Calculated properties

According to r2SCAN meta-GGA, hcp-Ru STGB (101̄3)[12̄10] with Ag solute (Ru substitutional site, 2.3 Å off the boundary plane, 1 solute/0.67 nm²) (remark: this method missed its lab check) has a segregation energy from a substitutional site in bulk Ru (negative if bound) of -0.38 eV.